* Au-Cu-Bi compound Au5Cu4Bi (P3m1): PET-OMAD-S (machine-learned potential) single-crystal elastic constant C11 153.8 GPa, single-crystal elastic constant C12 132.2 GPa, single-crystal elastic constant C13 91.85 GPa, single-crystal elastic constant C33 173.8 GPa, single-crystal elastic constant C44 16.42 GPa
* zinc lanthanum lead oxide ZnLa2PbO6 (R-3): MACE-MPA-0 (machine-learned potential) single-crystal elastic constant C11 176.8 GPa, single-crystal elastic constant C12 159.9 GPa, single-crystal elastic constant C13 67.27 GPa, single-crystal elastic constant C33 151.5 GPa, single-crystal elastic constant C44 2.38 GPa
* AlGa4PN6 (R3), cell parameters taken from Ga4AlBN6: PET-OMat-S+D3(BJ) (machine-learned potential) single-crystal elastic constant C11 325.6 GPa, single-crystal elastic constant C12 136.4 GPa, single-crystal elastic constant C13 182.0 GPa, single-crystal elastic constant C33 432.9 GPa, single-crystal elastic constant C44 -111.5 GPa
* Ba2Ag4Sn3Pb (P-4m2): PET-OMAD-S (machine-learned potential) single-crystal elastic constant C11 79.62 GPa, single-crystal elastic constant C12 33.44 GPa, single-crystal elastic constant C13 45.38 GPa, single-crystal elastic constant C33 76.14 GPa, single-crystal elastic constant C44 -14.92 GPa
* ordered Hf0.5Zr0.5SnAs (P4mm): PET-OMAD-S (machine-learned potential) single-crystal elastic constant C11 102.0 GPa, single-crystal elastic constant C12 173.0 GPa, single-crystal elastic constant C13 67.90 GPa, single-crystal elastic constant C33 163.7 GPa, single-crystal elastic constant C44 41.29 GPa
* Ti-Pd compound Ti3Pd4 (I4/mmm): DFT-PBEsol (remark: doubtful: the cell is unstable against strain in DFT) single-crystal elastic constant C11 172.0 GPa, single-crystal elastic constant C12 187.7 GPa, single-crystal elastic constant C13 142.5 GPa, single-crystal elastic constant C33 235.7 GPa, single-crystal elastic constant C44 81.57 GPa
* rubidium vanadium telluride Rb3VTe4 (I-43m): PET-OMAD-S (machine-learned potential) single-crystal elastic constant C11 25.49 GPa, single-crystal elastic constant C12 4.08 GPa, single-crystal elastic constant C44 -1.33 GPa
* Nb2Cr3 (I4/mmm): SevenNet-0 (machine-learned potential) single-crystal elastic constant C11 306.0 GPa, single-crystal elastic constant C12 175.9 GPa, single-crystal elastic constant C13 171.5 GPa, single-crystal elastic constant C33 169.3 GPa, single-crystal elastic constant C44 -67.50 GPa
* vanadium gallium selenide VGaSe2 (R-3m): PET-OMAD-S (machine-learned potential) single-crystal elastic constant C11 89.05 GPa, single-crystal elastic constant C12 31.75 GPa, single-crystal elastic constant C13 18.36 GPa, single-crystal elastic constant C33 98.39 GPa, single-crystal elastic constant C44 -1.43 GPa
* Rb-Au-Sn-Pb compound Rb2Au6SnPb (R3m): PET-OMat-S (machine-learned potential) single-crystal elastic constant C11 68.97 GPa, single-crystal elastic constant C12 44.35 GPa, single-crystal elastic constant C13 20.89 GPa, single-crystal elastic constant C33 28.03 GPa, single-crystal elastic constant C44 -0.42 GPa
* Zr-Pd compound Zr3Pd5 (P4/mmm), cell parameters taken from Ti3Pd5: PET-OMAD-S (machine-learned potential) single-crystal elastic constant C11 302.2 GPa, single-crystal elastic constant C12 304.0 GPa, single-crystal elastic constant C13 222.2 GPa, single-crystal elastic constant C33 372.5 GPa, single-crystal elastic constant C44 88.27 GPa
* LaSn (Pm-3m): DFT-PBEsol (remark: doubtful: the cell is unstable against strain in DFT) single-crystal elastic constant C11 -5.46 GPa, single-crystal elastic constant C12 86.59 GPa, single-crystal elastic constant C44 -8.63 GPa